Computed values

At the HSE06 level, an As dopant on a N site in w-AlN (charge +1, spin 1/2, about C3v symmetry, nucleus: Al with 3 N at 1.85 to 1.86 Å and 1 As at 2.47 Å, 2.47 Å from the atom with the most spin) shows a ²⁷Al nuclear quadrupole coupling constant (NQCC) of 18.9 MHz, a η of 0.00, a spin density integrated over the atom's Voronoi cell of 0.078 electrons, a PAW-sphere s spin population of the atom of -0.003 electrons, a net p-electron spin within the atom's projector augmented-wave sphere of 0.015 electrons and a d contribution to the site's PAW-sphere spin magnetisation of 0.016 electrons.
At the DD-PBE0 on HSE06 geometries level, a Sb dopant on an Al site in α-Al$_2$O$_3$ in R-3c (charge +1, spin 1/2, about C3 symmetry, nucleus: Al with 6 O at 1.83 to 2.03 Å, 2.86 Å from the atom with the most spin) (remark: this charge is never the stable one) shows a ²⁷Al nuclear quadrupole coupling constant (NQCC) of 4.86 MHz and a spin density integrated over the atom's Voronoi cell of -0.001 electrons.